DFT results

- amorphous Si3N4 with 4.3 F and 4.3 NH per nm², reaction Mo(CO)6 → MoC6O6* (in which the surface's Si-N bond parts), 1.16 nm² cell, gas at 10 Pa: transition-state theory on rev-vdW-DF2//r2SCAN+rVV10 (remark: this method missed its lab check on sticking probabilities; its edge-sharing tetrahedra may be unusually reactive; one patch of a glass that a learned potential made; the slab has a lower form; with estimated vibrations) log10 of the site-normalized net reaction rate in s⁻¹ at 150 °C, with competing channels neglected -18.3, log10 of the site-normalized net reaction rate in s⁻¹ at 250 °C, with competing channels neglected -14.7, log10 of the site-normalized net reaction rate in s⁻¹ at 350 °C, with competing channels neglected -12.3, log10 of the site-normalized net reaction rate in s⁻¹ at 450 °C, with competing channels neglected -11.1
- bare Cu(111) surface, reaction Mo(CO)6 → Mo(CO)5* + CO*, lateral cell area 0.88 nm², under 10 Pa of gas: transition-state theory on r2SCAN+rVV10 (remark: this method missed its lab check on sticking probabilities; no saddle was found; the product can fall back, so it assumes a further step that takes 1 s) log10 of the site-normalized net reaction rate in s⁻¹ at 150 °C, with competing channels neglected 4.2, log10 of the site-normalized net reaction rate in s⁻¹ at 250 °C, with competing channels neglected 3.3, log10 of the site-normalized net reaction rate in s⁻¹ at 350 °C, with competing channels neglected 0.8, log10 of the site-normalized net reaction rate in s⁻¹ at 450 °C, with competing channels neglected -1.1
- bare W(110) surface, reaction Hf(MeCp)2Me(OMe) → C14H19HfO* + H* (by C-H scission; Hf(MeCp)2Me(OMe) = methoxo(methyl)bis(methylcyclopentadienyl)hafnium) at a full inhibitor layer of acetic acid (bound by AcOH → C2H3O2* + ½ H2; 7.4 per nm²), lateral cell area 1.48 nm², under 10 Pa of gas: transition-state theory on optB88-vdW//r2SCAN+rVV10 (remark: not checked against measurements; from a constrained structure, not a true saddle; its electronic state is in doubt; the final products' energy is unknown; the inhibitors move aside, over an unknown barrier; with estimated vibrations) log10 of the site-normalized net reaction rate in s⁻¹ at 150 °C, with competing channels neglected -52.4, log10 of the site-normalized net reaction rate in s⁻¹ at 250 °C, with competing channels neglected -43.2, log10 of the site-normalized net reaction rate in s⁻¹ at 350 °C, with competing channels neglected -36.9
- amorphous HfO2 with 6.7 OH/nm², reaction O-H* + Ru(tmm)(CO)3 → O-Ru(CO)3(tmm·H)* (Ru(tmm)(CO)3 = tricarbonyl(trimethylenemethane)ruthenium) at a full inhibitor layer of bis(dimethylamino)dimethylsilane (bound by SiMe2(NMe2)2 + H* → SiC4H12N* + C2H7N; 1.7 per nm²), less one molecule per cell,, lateral cell area 1.19 nm², under 10 Pa of gas: transition-state theory on ωB97M-V//r2SCAN+rVV10 (remark: not checked against measurements; one patch of a glass that a learned potential made; the product can fall back, so it assumes a further step that takes 1 s; with estimated vibrations) log10 of the site-normalized net reaction rate in s⁻¹ at 150 °C, with competing channels neglected -9.8, log10 of the site-normalized net reaction rate in s⁻¹ at 250 °C, with competing channels neglected -10.0, log10 of the site-normalized net reaction rate in s⁻¹ at 350 °C, with competing channels neglected -10.7
- bare Ru(0001) surface, reaction Ru(dmbd)(CO)3 → Ru(dmbd)(CO)2* + CO* (Ru(dmbd)(CO)3 = tricarbonyl(2,3-dimethylbutadiene)ruthenium) at a full inhibitor layer of 3-hexyne (bound by hexyne → C6H9* + ½ H2; 3.2 per nm²), lateral cell area 1.57 nm², under 10 Pa of gas: transition-state theory on optB88-vdW//r2SCAN+rVV10 (remark: not checked against measurements; with estimated vibrations) log10 of the site-normalized net reaction rate in s⁻¹ at 150 °C, with competing channels neglected -18.4, log10 of the site-normalized net reaction rate in s⁻¹ at 250 °C, with competing channels neglected -15.4, log10 of the site-normalized net reaction rate in s⁻¹ at 350 °C, with competing channels neglected -13.4
- amorphous SiO2 with 4.1 OH/nm², reaction [C2H3O2]* + Hf(NEtMe)4 → NEtMe* + [C2H3O2]Hf(NEtMe)3 (Hf(NEtMe)4 = tetrakis(ethylmethylamido)hafnium) at a full inhibitor layer of acetic acid (bound by AcOH + OH* → C2H3O2* + H2O; 3.4 per nm²), lateral cell area 1.45 nm², under 10 Pa of gas: transition-state theory on rev-vdW-DF2//r2SCAN+rVV10 (remark: not checked against measurements; an unconfirmed saddle; one patch of a glass that a learned potential made; the slab has a lower form; with estimated vibrations) log10 of the site-normalized net reaction rate in s⁻¹ at 150 °C, with competing channels neglected -8.7, log10 of the site-normalized net reaction rate in s⁻¹ at 250 °C, with competing channels neglected -8.5, log10 of the site-normalized net reaction rate in s⁻¹ at 350 °C, with competing channels neglected -8.4
- amorphous Al2O3 with 7.2 OH per nm², reaction Mo(CO)6 → Mo(CO)5* + CO at a full inhibitor layer of iodoethane (bound by EtI + H* → C2H5* + HI; 4.5 per nm²), less one molecule per cell,, 1.11 nm² cell, gas at 10 Pa: transition-state theory on optB88-vdW//r2SCAN+rVV10 (remark: not checked against measurements; an unconfirmed saddle; one patch of a glass that a learned potential made; the separated products may be too high; the slab has a lower form; with estimated vibrations) log10 of the site-normalized net reaction rate in s⁻¹ at 150 °C, with competing channels neglected -8.2, log10 of the site-normalized net reaction rate in s⁻¹ at 250 °C, with competing channels neglected -6.7, log10 of the site-normalized net reaction rate in s⁻¹ at 350 °C, with competing channels neglected -5.7
- amorphous Si2N2O substrate exposing 1.7 NH2, 3.4 OH and 3.4 NH sites per square nanometer, reaction Hf(NMe2)4 → HfC8H24N4(H)* (in which the surface's O-H bond parts, with what it took from the surface in brackets; Hf(NMe2)4 = tetrakis(dimethylamido)hafnium), lateral cell area 1.18 nm², under 10 Pa of gas: transition-state theory on rev-vdW-DF2//r2SCAN+rVV10 (remark: this method missed its lab check on sticking probabilities; crowded by its periodic images; from a constrained structure, not a true saddle; its edge-sharing tetrahedra may be unusually reactive; one patch of a glass that a learned potential made; the adsorbed molecule has a nearly broken bond; the product can fall back, so it assumes a further step that takes 1 s; the slab has a lower form; with estimated vibrations) log10 of the site-normalized net reaction rate in s⁻¹ at 150 °C, with competing channels neglected -7.7, log10 of the site-normalized net reaction rate in s⁻¹ at 250 °C, with competing channels neglected -10.3, log10 of the site-normalized net reaction rate in s⁻¹ at 350 °C, with competing channels neglected -12.1, log10 of the site-normalized net reaction rate in s⁻¹ at 450 °C, with competing channels neglected -13.4
- clean TiN(100), reaction PhSH → SPh* + H* (by S-H scission, with the H going to the surface's N; PhSH = benzenethiol), lateral cell area 1.16 nm², under 10 Pa of gas: transition-state theory on rev-vdW-DF2//r2SCAN+rVV10 (remark: this method missed its lab check on sticking probabilities; the product can fall back, so it assumes a further step that takes 1 s) log10 of the site-normalized net reaction rate in s⁻¹ at 150 °C, with competing channels neglected -0.4, log10 of the site-normalized net reaction rate in s⁻¹ at 250 °C, with competing channels neglected -3.0, log10 of the site-normalized net reaction rate in s⁻¹ at 350 °C, with competing channels neglected -4.8, log10 of the site-normalized net reaction rate in s⁻¹ at 450 °C, with competing channels neglected -6.0
- bare Mo(110) surface, reaction [C6H5O]* + MoCl5 → Cl* + [C6H5O]MoCl4* at a full inhibitor layer of phenol (bound by phenol → C6H5O* + ½ H2; 2.6 per nm²), lateral cell area 1.54 nm², under 10 Pa of gas: transition-state theory on r2SCAN+rVV10 (remark: not checked against measurements; each molecule is taken to wait as the bound ion; the adsorbed precursor is ionized, so this holds only at about one per cell; the product can fall back, so it assumes a further step that takes 1 s; with estimated vibrations) log10 of the site-normalized net reaction rate in s⁻¹ at 250 °C, with competing channels neglected -7.9, log10 of the site-normalized net reaction rate in s⁻¹ at 400 °C, with competing channels neglected -7.8, log10 of the site-normalized net reaction rate in s⁻¹ at 550 °C, with competing channels neglected -8.9